Q: What does HISS give for the point defect Mg_Ti in rutile TiO2 (P42/mnm) (μ_tot(q = -1) = 1 μB, μ_tot(q = -2) = 0 μB) (remark: one charge is never the lowest (negative U); depends on the cell's size; such values missed their lab check)?
A: The effective phonon energy (charge -1, along the -1/-2 configuration coordinate) is 36 meV, the relaxation energy (charge -2, from the geometry of charge -1) is 1.71 eV, the Huang Rhys factor (charge -2, from the geometry of charge -1) is 39, the effective phonon energy (charge -2, along the -1/-2 configuration coordinate) is 40 meV and the emission width at 0 K (electron capture at charge -1) is 0.61 eV.

Task: estimate the HISS result for Ca_Hf–V_O in monoclinic HfO2 (O site, CN = 3 (Hf), d_avg = 2.08 Å, M = 1 μB (q = +1), 0 μB (q = 0)) (remark: one charge is never the lowest (negative U); such values missed their lab check).
Answer: effective phonon energy (charge +1, along the +1/0 configuration coordinate) 30 meV, relaxation energy (charge 0, from the geometry of charge +1) 1.53 eV, Huang Rhys factor (charge 0, from the geometry of charge +1) 42, effective phonon energy (charge 0, along the +1/0 configuration coordinate) 32 meV and emission width at 0 K (electron capture at charge +1) 0.58 eV

Q: What does r2SCAN give for Al on Si's site next to interstitial O in diamond cubic Si (Fd-3m) (net spin 0 μB at charge +1 and 1 μB at charge 0) (remark: one charge is never the lowest (negative U); one charge would lose its carrier to a band; one vibration describes it poorly; such values missed their lab check)?
A: The effective phonon energy (charge +1, along the +1/0 configuration coordinate) is 36 meV and the effective phonon energy (charge 0, along the +1/0 configuration coordinate) is 23 meV.

Q: What does DD-r2SCAN give for the point defect Ba_Zr in monoclinic ZrO2 (P21/c) (μ_tot(q = +2) = 2 μB, μ_tot(q = +1) = 1 μB) (remark: the same atoms are lower as another defect; such values missed their lab check)?
A: The effective phonon energy (charge +2, along the +2/+1 configuration coordinate) is 32 meV, the relaxation energy (charge +1, from the geometry of charge +2) is 1.49 eV, the Huang Rhys factor (charge +1, from the geometry of charge +2) is 37, the effective phonon energy (charge +1, along the +2/+1 configuration coordinate) is 37 meV and the emission width at 0 K (electron capture at charge +2) is 0.61 eV.

Task: estimate the DD-r2SCAN result for the point defect C_Si in β-Si3N4 (μ_tot(q = +1) = 1 μB, μ_tot(q = 0) = 0 μB) (remark: one vibration describes it poorly; such values missed their lab check).
Answer: effective phonon energy (charge +1, along the +1/0 configuration coordinate) 43 meV, Huang Rhys factor (charge 0, from the geometry of charge +1) 21, effective phonon energy (charge 0, along the +1/0 configuration coordinate) 73 meV and emission width at 0 K (electron capture at charge +1) 0.44 eV

Task: estimate the DD-r2SCAN result for the point defect F_As in zinc-blende GaAs (F-43m) (μ_tot(q = +1) = 1 μB, μ_tot(q = 0) = 0 μB) (remark: one charge is never the lowest (negative U); it has rearranged away from the named sites; one vibration describes it poorly; such values missed their lab check).
Answer: effective phonon energy (charge +1, along the +1/0 configuration coordinate) 10 meV, Huang Rhys factor (charge 0, from the geometry of charge +1) 56, effective phonon energy (charge 0, along the +1/0 configuration coordinate) 14 meV and emission width at 0 K (electron capture at charge +1) 0.13 eV

Task: estimate the DD-r2SCAN result for Mg_Hf–H_i in ordered Hf0.5Zr0.5O2 (Pc) (N↑ − N↓ equivalent to 1 μB at q = +2 and 0 μB at q = +1, higher-lying local minimum at q = +1) (remark: such values missed their lab check).
Answer: effective phonon energy (charge +2, along the +2/+1 configuration coordinate) 31 meV, relaxation energy (charge +1, from the geometry of charge +2) 1.42 eV, Huang Rhys factor (charge +1, from the geometry of charge +2) 37, effective phonon energy (charge +1, along the +2/+1 configuration coordinate) 33 meV and emission width at 0 K (electron capture at charge +2) 0.56 eV

Q: What does r2SCAN give for the point defect Bi_La in hexagonal La2O3 (μ_tot(q = +2) = 0 μB, μ_tot(q = +1) = 1 μB) (remark: one charge is never the lowest (negative U); one vibration describes it poorly; such values missed their lab check)?
A: The effective phonon energy (charge +2, along the +2/+1 configuration coordinate) is 24 meV, the Huang Rhys factor (charge +1, from the geometry of charge +2) is 48, the effective phonon energy (charge +1, along the +2/+1 configuration coordinate) is 27 meV and the emission width at 0 K (electron capture at charge +2) is 0.42 eV.